DFT results

Within MACE-MPA-0 (machine-learned potential), Cd6Se5Te [Cm] is found to have a volume of 31.3 Å³/atom.
Au3Ag2In2Sn3 [#12] was studied in PBE, where its energy of formation equals 0.02 eV/atom.